formula	symmetry	system	method	highest spin moment of any atom [μ_B]	energy relative to the unstrained structure [meV per atom]	uniaxial stress (+ tensile, − compressive) [GPa]
ZnCrF<sub>6</sub>	No. 148	[0001] axis strained uniaxially by +2.4%	GAM	2.165	1.427	1.494